At the harmonic transition-state theory on RPBE//rev-vdW-DF2 level, CC(CF3)O(a) → CF3CO(a) + C(a) on the iridium (211) surface shows a log10(k_f/s⁻¹) at 200 °C of 4.1, a log10(k_f/s⁻¹) at 300 °C of 5.7, a log10(k_f/s⁻¹) at 400 °C of 6.8 and a log10 of the site-normalized backward rate constant in s⁻¹ at unit coverages, 300 °C of 0.0.
According to harmonic transition-state theory on RPBE//rev-vdW-DF2, the reaction Al(Me-amd)(CH3)* → Al(CH3)* + Me-amd* on Ru(0001) (Me-amd: N,N'-dimethylacetamidinate) has a log10(k_f/s⁻¹) at 200 °C of 12.1, a log10(k_f/s⁻¹) at 300 °C of 12.4, a log10(k_f/s⁻¹) at 400 °C of 12.6 and a log10 of the site-normalized backward rate constant in s⁻¹ at unit coverages, 300 °C of 9.0.
According to harmonic transition-state theory on r2SCAN+rVV10//rev-vdW-DF2, H2O* + Cl* → HCl* + OH* on Al-terminated θ-CuAl2(001) (remark: the same calculation in rev-vdW-DF2 missed its lab check on barriers; a lower minimum lies just before the saddle) has a log₁₀(k_1/s⁻¹), forward step, per site with θ = 1 for each adsorbed reactant, T = 200 °C of 8.3, a log₁₀(k_1/s⁻¹), forward step, per site with θ = 1 for each adsorbed reactant, T = 300 °C of 8.9 and a log₁₀(k_1/s⁻¹), forward step, per site with θ = 1 for each adsorbed reactant, T = 400 °C of 9.3.
According to harmonic transition-state theory on rev-vdW-DF2, Al(CH2CHCH2)–N(CH3)2 bond cleavage in adsorbed Al(CH2CHCH2)(N(CH3)2), leaving Al(CH2CHCH2)* and N(CH3)2*, on the Al/Co-terminated (110) surface of CoAl (remark: this method missed its lab check on barriers) has a log10(k_f/s⁻¹) at 200 °C of 4.3, a log10(k_f/s⁻¹) at 300 °C of 5.9, a log10(k_f/s⁻¹) at 400 °C of 7.0 and a log10 of the site-normalized backward rate constant in s⁻¹ at unit coverages, 300 °C of 7.8.
At the harmonic transition-state theory on RPBE//rev-vdW-DF2 level, surface decomposition of Co(NO)* to Co* + NO* over Co(0001) (remark: a ligand is bound by another atom than usual) shows a log10(k_f/s⁻¹) at 200 °C of 12.0, a log10(k_f/s⁻¹) at 300 °C of 12.2 and a log10(k_f/s⁻¹) at 400 °C of 12.3.
At the harmonic transition-state theory on rev-vdW-DF2 level, the fragmentation of surface-bound SiH3SiH2 into surface-bound SiH3 and SiH2 on CoSi(100) with Co/Si termination and a pre-existing Si adlayer of 12.8 atoms nm⁻² (1.17 nm² cell) (remark: this method missed its lab check on clean surfaces' barriers) shows a log10(k_f/s⁻¹) at 200 °C of 1.5, a log10(k_f/s⁻¹) at 300 °C of 3.3, a log10(k_f/s⁻¹) at 400 °C of 4.6 and a log10 of the site-normalized backward rate constant in s⁻¹ at unit coverages, 300 °C of 1.8.
According to harmonic transition-state theory on r2SCAN+rVV10//rev-vdW-DF2, decomposition of adsorbed Al(CH3)Br to adsorbed AlBr and adsorbed CH3 on the Mo(111) surface (remark: the same calculation in rev-vdW-DF2 missed its lab check on barriers) has a log10(k_f/s⁻¹) at 200 °C of 8.3, a log10(k_f/s⁻¹) at 300 °C of 9.2, a log10(k_f/s⁻¹) at 400 °C of 9.9 and a log10 of the site-normalized backward rate constant in s⁻¹ at unit coverages, 300 °C of 8.3.
According to harmonic transition-state theory on optB88-vdW//rev-vdW-DF2, the reaction Ni(dmap)* → Ni* + dmap* on Al/Ni-terminated NiAl(110) (dmap: 1-dimethylamino-2-propoxide) (remark: the same calculation in rev-vdW-DF2 missed its lab check on barriers) has a log10(k_f/s⁻¹) at 200 °C of 5.1, a log10(k_f/s⁻¹) at 300 °C of 6.5, a log10(k_f/s⁻¹) at 400 °C of 7.5 and a log10 of the site-normalized backward rate constant in s⁻¹ at unit coverages, 300 °C of 10.6.
According to harmonic transition-state theory on r2SCAN+rVV10//rev-vdW-DF2, cleavage of fluorine from surface-bound SiF2I2, with SiFI2 and F both staying adsorbed, on tetragonal MoSi2(112) terminated by silicon (remark: the same calculation in rev-vdW-DF2 missed its lab check on barriers) has a log10(k_f/s⁻¹) at 200 °C of 3.1, a log10(k_f/s⁻¹) at 300 °C of 4.9, a log10(k_f/s⁻¹) at 400 °C of 6.1, a log10 of the site-normalized backward rate constant in s⁻¹ at unit coverages, 300 °C of -7.7 and a log10 of the reaction probability per gas-surface collision at 300 °C of -7.7.
According to harmonic transition-state theory on r2SCAN+rVV10//rev-vdW-DF2, the reaction SiOC(CH3)(CHC(CH3)(O))* → acac* + Si* on Si-terminated PtSi(011) (axes b < a < c) (acac: acetylacetonate) (remark: the same calculation in rev-vdW-DF2 missed its lab check on barriers; the barrier may be too low, as DFT didn't follow the whole path; a much lower path may exist) has a log10(k_f/s⁻¹) at 200 °C of -1.0, a log10(k_f/s⁻¹) at 300 °C of 1.6, a log10(k_f/s⁻¹) at 400 °C of 3.4 and a log10 of the site-normalized backward rate constant in s⁻¹ at unit coverages, 300 °C of 2.4.
At the harmonic transition-state theory on r2SCAN+rVV10//rev-vdW-DF2 level, the reaction Cu(hfac)* + H* → Cu* + Hhfac* on Cu(111) (Hhfac: hexafluoroacetylacetone (enol), hfac: hexafluoroacetylacetonate) (remark: the same calculation in rev-vdW-DF2 missed its lab check on barriers; the saddle has no imaginary mode on a rigid slab; the saddle is only one stage's, and another may be higher; DFT didn't follow the whole path) shows a log₁₀(k_1/s⁻¹), forward step, per site with θ = 1 for each adsorbed reactant, T = 200 °C of -0.4, a log₁₀(k_1/s⁻¹), forward step, per site with θ = 1 for each adsorbed reactant, T = 300 °C of 1.8, a log₁₀(k_1/s⁻¹), forward step, per site with θ = 1 for each adsorbed reactant, T = 400 °C of 3.4 and a log10 of the site-normalized backward rate constant in s⁻¹ at unit coverages, 300 °C of 11.8.
At the harmonic transition-state theory on optB88-vdW//rev-vdW-DF2 level, the reaction Ti(cyclo[CCHCHCHCH])* → Ti* + cyclo[CCHCHCHCH]* on Si-terminated C54-TiSi2(111) precovered with 2.2 Ti(Cp) per nm² (1.82 nm² cell) (remark: the same calculation in rev-vdW-DF2 missed its lab check on clean surfaces' barriers; only an estimate, as no saddle converged) shows a log10(k_f/s⁻¹) at 200 °C of -7.5, a log10(k_f/s⁻¹) at 300 °C of -3.8 and a log10(k_f/s⁻¹) at 400 °C of -1.2.
At the harmonic transition-state theory on optB88-vdW//rev-vdW-DF2 level, *WO2Cl2 + *Si → *WO2Cl + *SiCl on W(110) (remark: the same calculation in rev-vdW-DF2 missed its lab check on barriers; a pose with a barely broken bond is lower) shows a log₁₀(k_1/s⁻¹), forward step, per site with θ = 1 for each adsorbed reactant, T = 200 °C of 6.7, a log₁₀(k_1/s⁻¹), forward step, per site with θ = 1 for each adsorbed reactant, T = 300 °C of 7.8 and a log₁₀(k_1/s⁻¹), forward step, per site with θ = 1 for each adsorbed reactant, T = 400 °C of 8.5.
According to harmonic transition-state theory on rev-vdW-DF2, the fragmentation of surface-bound Al(CH3CH(CH2)CH3)F2 into AlF2 and CH3CH(CH2)CH3 adsorbates on the aluminum-terminated (100) facet of RuAl (remark: this method missed its lab check on barriers) has a log10(k_f/s⁻¹) at 200 °C of 1.0, a log10(k_f/s⁻¹) at 300 °C of 3.1, a log10(k_f/s⁻¹) at 400 °C of 4.6, a log10 of the site-normalized backward rate constant in s⁻¹ at unit coverages, 300 °C of 8.8 and a log10 of the reaction probability per gas-surface collision at 300 °C of 0.0.
At the harmonic transition-state theory on RPBE//rev-vdW-DF2 level, the surface reaction SiF2I* → SiF2* + I* on the Si-terminated MnP-type RhSi(011) surface (axes b < a < c) (remark: the saddle has no imaginary mode on a rigid slab) shows a log10(k_f/s⁻¹) at 200 °C of 12.2, a log10(k_f/s⁻¹) at 300 °C of 12.2, a log10(k_f/s⁻¹) at 400 °C of 12.2 and a log10 of the site-normalized backward rate constant in s⁻¹ at unit coverages, 300 °C of 9.5.
According to harmonic transition-state theory on RPBE//rev-vdW-DF2, dissociation of adsorbed CH3CHCHC into CH2CHCHC* and H* on Si-terminated Mo3Si(110) has a log10(k_f/s⁻¹) at 200 °C of -0.4, a log10(k_f/s⁻¹) at 300 °C of 1.8, a log10(k_f/s⁻¹) at 400 °C of 3.4 and a log10 of the site-normalized backward rate constant in s⁻¹ at unit coverages, 300 °C of 7.1.
At the harmonic transition-state theory on RPBE//rev-vdW-DF2 level, the elementary step AlI3* + RhCl3* → AlClI3* + RhCl2* on Al/Rh-terminated RhAl(110) (remark: close to its periodic image, so may depend on the cell's size; further bonds break past the saddle) shows a log₁₀(k_1/s⁻¹), forward step, per site with θ = 1 for each adsorbed reactant, T = 200 °C of 5.7, a log₁₀(k_1/s⁻¹), forward step, per site with θ = 1 for each adsorbed reactant, T = 300 °C of 6.8, a log₁₀(k_1/s⁻¹), forward step, per site with θ = 1 for each adsorbed reactant, T = 400 °C of 7.5 and a log10 of the site-normalized backward rate constant in s⁻¹ at unit coverages, 300 °C of 0.5.
At the harmonic transition-state theory on RPBE//rev-vdW-DF2 level, the reaction NH3* + Cl* → NH2* + HCl* on Al/Ir-terminated IrAl(110) (remark: a lower minimum lies just before the saddle) shows a log₁₀(k_1/s⁻¹), forward step, per site with θ = 1 for each adsorbed reactant, T = 200 °C of -2.4, a log₁₀(k_1/s⁻¹), forward step, per site with θ = 1 for each adsorbed reactant, T = 300 °C of 0.0 and a log₁₀(k_1/s⁻¹), forward step, per site with θ = 1 for each adsorbed reactant, T = 400 °C of 1.7.
At the harmonic transition-state theory on rev-vdW-DF2 level, dissociation of adsorbed CH2CH into CH2C* and H* on Si-terminated CoSi2(111) (remark: this method missed its lab check on barriers) shows a log10(k_f/s⁻¹) at 200 °C of 2.4, a log10(k_f/s⁻¹) at 300 °C of 4.4, a log10(k_f/s⁻¹) at 400 °C of 5.9 and a log10 of the site-normalized backward rate constant in s⁻¹ at unit coverages, 300 °C of 8.6.
At the harmonic transition-state theory on rev-vdW-DF2 level, the cleavage of one Cl atom from adsorbed SiH2Cl2 to form SiH2Cl* and Cl* on the Sc/Si termination of ScSi(010) (axes chosen so that c < a < b) (remark: this method missed its lab check on barriers; it probably has a faster way to split; no saddle was found on the path) shows a log10(k_f/s⁻¹) at 200 °C of 13.0, a log10(k_f/s⁻¹) at 300 °C of 13.1, a log10(k_f/s⁻¹) at 400 °C of 13.1 and a log10 of the reaction probability per gas-surface collision at 300 °C of 0.0.
At the harmonic transition-state theory on optB88-vdW//rev-vdW-DF2 level, Ti(CH3CH(CH2)CH3)Br3* → Ti(CH3C(CH2)CH3)Br3* + H* on the Al-terminated Al3Ti(110) surface (remark: the same calculation in rev-vdW-DF2 missed its lab check on barriers; further bonds break past the saddle) shows a log10(k_f/s⁻¹) at 200 °C of 6.0, a log10(k_f/s⁻¹) at 300 °C of 7.3, a log10(k_f/s⁻¹) at 400 °C of 8.2 and a log10 of the site-normalized backward rate constant in s⁻¹ at unit coverages, 300 °C of 10.3.
According to harmonic transition-state theory on RPBE//rev-vdW-DF2, the SiF2I2* → SiFI2* + F* step on the Si-terminated IrSi(011) slab (axes b < a < c) (remark: only an estimate, as no saddle converged; the reactant is unbound in this method, so this means little) has a log10(k_f/s⁻¹) at 200 °C of 7.0, a log10(k_f/s⁻¹) at 300 °C of 8.1 and a log10(k_f/s⁻¹) at 400 °C of 8.8.
According to harmonic transition-state theory on rev-vdW-DF2, Al(CH3O)Cl2(ads) → AlCl2(ads) + CH3O(ads) on Al3Ta(110) with Al termination (remark: this method missed its lab check on barriers) has a log10(k_f/s⁻¹) at 200 °C of 3.1, a log10(k_f/s⁻¹) at 300 °C of 4.7, a log10(k_f/s⁻¹) at 400 °C of 5.9, a log10 of the site-normalized backward rate constant in s⁻¹ at unit coverages, 300 °C of 11.2 and a log10 of the reaction probability per gas-surface collision at 300 °C of 0.0.
At the harmonic transition-state theory on r2SCAN+rVV10//rev-vdW-DF2 level, CH3CH2CH2C(ads) → CH3CH2CHC(ads) + H(ads) on TiN(100) with mixed N/Ti termination (remark: the same calculation in rev-vdW-DF2 missed its lab check on barriers) shows a log10(k_f/s⁻¹) at 200 °C of 3.7, a log10(k_f/s⁻¹) at 300 °C of 5.3, a log10(k_f/s⁻¹) at 400 °C of 6.4 and a log10 of the site-normalized backward rate constant in s⁻¹ at unit coverages, 300 °C of 8.1.